* V_N near the Si₃N₄/Si(001) interface, 2.3 Å deep in the a-Si₃N₄ layer measured from interface 2, bonded to 3 Si: DFT-HSE06 (remark: one site in one model; the carrier is trapped on other atoms nearby; its rebonding leaves an atom further out short of a bond) maximum on-site spin moment from Hirshfeld partitioning, on Si, charge state 0 0.37 Bohr magnetons